DFT results

1. In3Al4AsP6 [R3m]: PET-OMAD-S (machine-learned potential) polycrystalline shear modulus in the Voigt-Reuss-Hill approximation 34.20 GPa, Hill-averaged Young's modulus 88.63 GPa, C11 123.7 GPa, C12 49.76 GPa, C13 41.43 GPa, C33 138.7 GPa
2. MgZnSSe [R3m], biaxial ε_∥ = +1%, (10-10) plane: CHGNet 0.3.0+D3(BJ) (machine-learned potential) cell volume per atom 22.7 Å³/atom
3. Sr2UNiO6 [Fm-3m]: CHGNet 0.3.0 (machine-learned potential) polycrystalline shear modulus in the Voigt-Reuss-Hill approximation 25.20 GPa, Hill-averaged Young's modulus 70.72 GPa, C11 196.9 GPa, C12 84.16 GPa, C44 13.69 GPa, Poisson's ratio from the Hill-averaged bulk and shear moduli 0.403
4. Sn5SiGe6 [P3m1], biaxial ε_∥ = -3%, (0001) plane: DFT-PBEsol electronic DOS in a window of about ±0.4 eV centered on the Fermi energy 0.113 states/eV per atom, energy difference ΔE with respect to the unstrained lattice 21.36 meV/atom, mean in-plane stress (negative in compression) -4.217 GPa